First-principles data

[r²SCAN] rhombohedral Au₈MgPd₆ [R-3]: ΔE_f = -0.14 eV atom⁻¹
[r²SCAN] AgCd2(PO4)2 [P-1]: effective mass of electrons = 15.00 m₀